BaMgGe in F-43m, No. 216 by SOGGA (remark: doubtful: it includes the strain energy of another functional's geometry) → E_mix (ref. Mg2Ge and Ba2Ge, both Fm-3m) -0.015 meV atom⁻¹
Ba3Mg5Ge4 in P-43m by DFT-LDA (remark: doubtful: the cell and its end members may not have kept one structure) → E_mix (ref. Mg2Ge and Ba2Ge, both Fm-3m) 77.95 meV atom⁻¹